Simulation summary

hexagonal Y₆ZnIn₂ in P6̄2m, No. 189
functional: DFT (r2SCAN)
per-atom electron population of the occupied Y(4d) states: 2.0
occupied Y 4d band center relative to the Fermi level: -1.24 eV
per-atom electron population of the occupied Zn(3d) states: 9.9
occupied Zn 3d band center relative to the Fermi level: -7.14 eV
per-atom electron population of the occupied In(5s) states: 1.2
occupied In 5s band center relative to the Fermi level: -5.52 eV